Simulation summary

At the r²SCAN level, CaNi$_4$Y [Immm] (remark: the magnetic order is undecided) shows a net magnetic moment μ of 0.0 μB per atom.
According to r²SCAN, Al$_4$S$_{11}$Zn$_5$ [P1] has a net magnetic moment μ of 0.0 μB per atom.
According to r²SCAN, SbTaW [P4/nmm] has a net magnetic moment μ of 0.0 μB per atom.
At the HSE06 level, AuBiO$_2$ [C2/c] shows a net magnetic moment μ of 0.0 μB per atom.